According to r2SCAN with HSE06 band edges, a rhodium-on-aluminum substitution (Rh_Al) in Al8SbAs7 (F-43m, cubic) (ordered alloy, 16e Wyckoff site, mixed As3Sb1 coordination shell, average bond length 2.49 Å) (remark: less sure for a partly filled d or f shell) has a (0/+) defect level above the top of the valence band of 0.65 eV, a (0/+) defect level below the bottom of the conduction band of 1.01 eV, a (-/0) defect level above the top of the valence band of 1.24 eV and a (-/0) defect level below the bottom of the conduction band of 0.42 eV.

According to HSE06-D3(BJ)//r2SCAN+rVV10, the reaction AlCl3(PMe3)2* + 3 H* (on O) → Al vacancy holding 3 H + AlCl3(PMe3)2(g) at a top Al atom (originally bonded to 3 O) on amorphous Al2O3 at zero adsorbate coverage (cell area 1.11 nm²) (remark: not checked against measurements; a state may be metastable; crowded by its periodic images; one patch of a glass that a learned potential made) has a desorption energy of the volatile etch product of 2.17 eV.

According to harmonic transition-state theory on rev-vdW-DF2, SiCl3I* → SiCl2I* + Cl* on the Si/Ti-terminated C54-TiSi2(131) surface (lattice parameters a < b < c) (remark: this method missed its lab check on barriers; an adsorbate has partly split; it probably has a faster way to split; further bonds break past the saddle) has a base-10 logarithm of the forward reaction rate constant in s⁻¹ at 200 °C of 10.8, a base-10 logarithm of the forward reaction rate constant in s⁻¹ at 300 °C of 11.1 and a base-10 logarithm of the forward reaction rate constant in s⁻¹ at 400 °C of 11.3.

At the DFT (PBEsol) level, a (100) superlattice of anatase TiO2 and SnO2 (2 and 1 cation planes in turn, stress-free) (remark: not checked against measurements) shows an energy relative to 0.667 anatase TiO2 + 0.333 rutile SnO2 of 158.5 meV per formula unit.

At the r2SCAN meta-GGA level, a calcium–nitrogen defect pair (Ca_La–N_O) in rhombohedral lanthanum aluminate (charge state +2) (remark: such values missed their lab check) shows an initial-state O 1s core-level shift (CLS) in binding energy vs. pristine bulk, mean over 2 atoms 2.1 Å from the defect centre of 2.62 eV, an initial-state chemical shift of the oxygen 1s binding energy for one atom 2.6 Å from the centre of the defect, referenced to the perfect lattice of 0.30 eV, an initial-state chemical shift of the oxygen 1s binding energy for one atom 3.2 Å from the centre of the defect, referenced to the perfect lattice of 0.03 eV, an initial-state chemical shift of the oxygen 1s binding energy for one atom 3.3 Å from the centre of the defect, referenced to the perfect lattice of 0.05 eV, an initial-state O 1s core-level shift (CLS) in binding energy vs. pristine bulk, mean over 2 atoms 3.4 Å from the defect centre of 0.67 eV and an oxygen 1s initial-state chemical shift in binding energy, referenced to the perfect lattice and averaged over the 2 atoms in the lower-valued of 2 distinct sets lying 3.6 Å from the centre of the defect of 0.12 eV.

According to RPBE//rev-vdW-DF2, CH3CH2OH adsorbed on the Rh(111) surface with 1.9 preadsorbed Cp ligands per nm² (A = 1.57 nm²) (remark: the same calculation in rev-vdW-DF2 missed its lab check on clean surfaces; the clean surface's cell may differ in width; it binds differently on the clean surface) has a ΔΔE_ads vs. clean surface (positive = weaker binding) of 0.21 eV.

According to HSE06 on r2SCAN geometries, an O atom (bonded to 3 Ga; to 2 Ga and 1 Zn without the defect; 1.46 Å from the defect) at an O vacancy (charge +2; the missing O was bonded to 3 Ga; nearest metals Ga at 1.6 Å, Ga at 2.1 Å, Ga at 2.7 Å, Ga at 2.7 Å and In at 3.2 Å) in a-InGaZnO4 obtained at a quenching rate of 3 K ps⁻¹ (remark: such values missed their lab check; a learned potential made the glass; includes a lasting rearrangement of the glass) has a nuclear quadrupole coupling constant C_Q of ¹⁷O of 5.61 MHz.

At the HISS level, Mo replacing Al near the interface of amorphous Al2O3 on a single MoS2 layer (2.0 Å into the amorphous Al2O3 from interface 1, at a site bonded to 4 O, Fermi level at the VBM of monolayer MoS2, against bcc Mo and fcc Al) (remark: one site in one model; includes a wider rearrangement of the stack; the defect moves or rebonds away from this site; a hybrid's energy for a metal is a doubtful reference; not checked against measurements) shows an E_form(q = +2) of 0.28 eV.